compound; symmetry; system; method; result
Ta3Ni2; No. 139; neutral Ta on the Ni site (TaNi), supercell size: 25 atoms; r2SCAN meta-GGA; "mean outward displacement of first-shell atoms from the defect site 0.105 Å; max. displacement of host atoms 0.190 Å"
Nb3SiN; Cmcm; neutral B interstitial, 30-atom cell; r2SCAN meta-GGA; max. displacement of host atoms 2.300 Å